| compound | space group | functional | result |
|---|---|---|---|
| AlCo2La2 | C2/c, #15 | r2SCAN | worst-axis ρ0λ 40.0 ×10⁻¹⁶ Ω m² |
| Fe5Pd6Pt | Immm | r2SCAN | modulus of rigidity 68.7 GPa; modulus of elasticity in tension 183 GPa; Poisson's coefficient ν 0.33; density 11 g/cc; B 185 GPa; universal elastic anisotropy (AU) 1.0 |
| Pd2CuAu | R-3m | r2SCAN | electronic density of states N(EF) with SO coupling 0.51 per eV per atom |
| La2NiPdGe2 | P-6m2 | HSE06 | calculated electronic band gap 0.00 eV |
| BiLa3Rb4S8 | R-3m, #166 | r2SCAN shifted to the HSE06 gap + spin-orbit coupling | refractive index for 589 nm light polarised normal to the c axis 2.51; nc(589 nm) 2.30 |
| Mn3Rb2CsCl9 | R-3m, #166 | r2SCAN+U+rVV10 | per-atom electron population of the occupied Cs(5p) states 6.0; VBM-referenced center of mass of the occupied Cs 5p partial DOS -6.69 eV; per-atom electron population of the occupied Rb(4p) states 6.0; VBM-referenced center of mass of the occupied Rb 4p partial DOS -9.54 eV; per-atom electron population of the occupied Mn(3d) states 5.2; VBM-referenced center of mass of the occupied Mn 3d partial DOS -2.78 eV |
| PuSrLi2Cl8 | P2/m, #10 | r2SCAN+rVV10 | magnetic moment on the plutonium atom 3.87 Bohr magnetons |
| PdBaSi3 | I4mm, #107 | r2SCAN | EFG Vzz (Ba) 3.14 ×10²¹ V/m²; asymmetry parameter η of the Ba EFG tensor 0.00; absolute value of the nuclear quadrupole coupling constant of barium 17.9 MHz; max. NQR freq. (Ba) 8.96 MHz; EFG Vzz (Pd) -1.11 ×10²¹ V/m²; asymmetry parameter η of the Pd EFG tensor 0.00 |
| Zn2LaBaGe2 | P-3m1, #164 | r2SCAN | volume 25.3 Å^3/atom |
| IrGe2 | Fm-3m | r2SCAN | modulus of rigidity 25.1 GPa; modulus of elasticity in tension 71.5 GPa; Poisson's coefficient ν 0.42; density 10.8 g/cc; B 157 GPa; universal elastic anisotropy (AU) 0.06 |
| Na7O2I3 | I4/mmm, #139 | r2SCAN | minimum Na–O interatomic distance 2.26 angstrom; minimum Na–I interatomic distance 3.28 angstrom |
| Au4PdLa | P-6m2, #187 | r2SCAN | mean Bader effective charge QB of La 1.76 e; mean Bader effective charge QB of Pd -0.29 e; mean Bader effective charge QB of Au -0.37 e |
| NaRhSeS | R3m | r2SCAN | density-of-states mass of conduction electrons 1.2 m_0; effective density of states in the conduction band at 300 K 3.3e+19 cm^-3; energy separation between the two lowest conduction bands 1.34 eV; hole effective mass 1.6 m_0; hole DOS mass mdh 6.4 m_0; valence-band effective DOS at 300 K 4.1e+20 cm^-3 |
| BeTlSbCl6 | P3, #143 | HSE06 | calculated minimum direct band gap 4.78 eV; calculated Eg^SOC 4.55 eV; calculated min. direct gap (incl. SOC) 4.61 eV |
| TaNb2Ir | Ama2 | r2SCAN | imaginary part of the dielectric constant due to interband transitions at 3 eV 20; imaginary part of the dielectric constant due to interband transitions at 5 eV 13 |
| KPaTe2Cl | P21/m | r2SCAN+rVV10 | minimum Pa–Cl interatomic distance 2.63 angstrom; minimum Pa–Te interatomic distance 3.03 angstrom; minimum K–Cl interatomic distance 3.10 angstrom |
| La3Rh4In2 | C2/m | r2SCAN | E_f -0.73 eV atom⁻¹ |
| BaSiP2 | I-42d, #122 | r2SCAN+rVV10 | bulk modulus B0 60 GPa |
| PuCeK2O6 | Fm-3m, #225 | r2SCAN | Pu spin moment magnitude (with SOC) 1.86 Bohr magnetons |
| InPd2RhBa8 | P2/m, #10 | r2SCAN | net spin moment 0.06 Bohr magnetons per atom |
| FeY | R-3m, #166 | r2SCAN + spin-orbit coupling | total spin magnetisation (μ₀M_spin) 0.39 T |
| Sr3Zn2Al4 | P-6m2 | r2SCAN | imaginary part of the dielectric constant due to interband transitions at 0.5 eV 42; imaginary part of the dielectric constant due to interband transitions at 0.75 eV 39; imaginary part of the dielectric constant due to interband transitions at 1 eV 23; imaginary part of the dielectric constant due to interband transitions at 1.25 eV 13; imaginary part of the dielectric constant due to interband transitions at 1.5 eV 13; imaginary part of the dielectric constant due to interband transitions at 2 eV 17 |
| Sn2ZnAuSr | I-4m2, #119 | r2SCAN | minimum Au–Sn interatomic distance 2.75 angstrom; minimum Zn–Sn interatomic distance 2.75 angstrom; minimum Sr–Sn interatomic distance 3.58 angstrom |
| Au8Cu3 | C2/m, #12 | r2SCAN | bare plasma frequency ωpl 7.73 eV; √⟨v_F²⟩ 11.6 ×10⁵ m/s; figure of merit ρ0λ 9.77 ×10⁻¹⁶ Ω m²; minimum plasma frequency 7.15 eV; max. plasma freq. 8.05 eV; product of bulk resistivity and mean free path (ρ0λ) along the optimal axis 8.95 ×10⁻¹⁶ Ω m² |
| RuLaSi | P4/nmm, #129 | r2SCAN | DOS at the Fermi level 0.73 per eV per atom |
| Mg5Y6Sb | Cmmm, #65 | r2SCAN | average QTAIM atomic volume of Y 22.6 Å^3; average QTAIM atomic volume of Mg 28.9 Å^3; average QTAIM atomic volume of Sb 44.5 Å^3 |
| Rb4MnPu3S8 | R-3m | r2SCAN+rVV10 | Mn spin moment magnitude (with SOC) 4.46 Bohr magnetons; Pu spin moment magnitude (with SOC) 4.30 Bohr magnetons; total spin moment M_spin with spin–orbit coupling (SOC) 8.56 μB per formula unit |
| PtRhMnSc | F-43m, #216 | r2SCAN | abs. cross section per particle volume (small sphere in water, 400–700 nm) 20 μm²/μm³; abs. cross section per particle volume (small sphere in water, 700–1350 nm) 5.6 μm²/μm³ |
| Ag2TmTbO4 | P-3m1, #164 | r2SCAN shifted to the HSE06 gap | long-wavelength refractive index 2.07; high-frequency dielectric constant ε∞ 4.29; RI at 589 nm 2.14; Δn (long-wavelength limit) 0.071; birefringence at 589 nm 0.092; Abbe number Vd 21 |
| NaRbCsF3 | P21/m, #11 | r2SCAN | density-of-states mass of conduction electrons 0.49 m_0; effective density of states in the conduction band at 300 K 8.7e+18 cm^-3; energy separation between the two lowest conduction bands 0.89 eV; hole effective mass 6.0 m_0; hole DOS mass mdh 6.5 m_0; valence-band effective DOS at 300 K 4.1e+20 cm^-3 |
| Cr4InAlC2 | P-6m2 | r2SCAN | magnetic moment on the indium atom -0.09 Bohr magnetons; magnetic moment on the aluminum atom 0.10 Bohr magnetons |
| Al8ZnIr2 | C2/m, #12 | r2SCAN | lightness (L*) 79; a* -2; b* value 1; C*ab 2 |